First-principles data

At the PET-MAD (a learned potential) level, a (20-21) grain boundary in Ru with S in hole 1 and O in hole 2 and O for its tight atom shows a segregation energy per defect of -1.39 eV, a boundary energy of -1.97 J/m² and an excess volume of 1.33 Å.
At the r²SCAN (our DFT code, relaxing) level, Σ7(123) Mo GB (form 2) + C_i (site 2) shows a segregation energy per defect of -1.85 eV, an excess volume of 0.356 Å and a specific resistance of 0.8718 fΩ m².
At the r²SCAN (VASP, on a learned potential's structure, mesh ang: 32) level, the Ru (10-13) GB + C interstitial (site #1) shows a segregation energy per defect of -1.14 eV.
According to PET-MAD (a learned potential), the Cu Σ3(111) grain boundary with S substituted at the loose site and a vacancy at the tight site (6× supercell) has a segregation energy per defect of -0.172 eV, a boundary energy of 0.436 J/m² and an excess volume of 0.662 Å.
According to r²SCAN, a (11-23) grain boundary in Ru with S in hole 1 and S in hole 2 has a segregation energy per defect of -2.51 eV, an excess volume of 1.07 Å and a specific resistance of 0.8496 fΩ m².
According to PET-MAD (a learned potential), the Cu Σ5(100) twist boundary with C_i at interstitial site 2 and S_Cu at the tight site has a segregation energy per defect of 0.0438 eV, a boundary energy of 0.864 J/m² and an excess volume of 0.901 Å.
At the PET-MAD (a learned potential) level, Cu Σ27(115) GB + vacancy (loose site) + vacancy (tight site) shows a segregation energy per defect of -1.18 eV and an excess volume of 0.169 Å.
At the PET-MAD (a learned potential) level, the (11-22) grain boundary of Ru interstitially co-doped with C at site 2 and O at site 3 shows a segregation energy per defect of -0.623 eV, a boundary energy of -0.306 J/m² and an excess volume of 0.652 Å.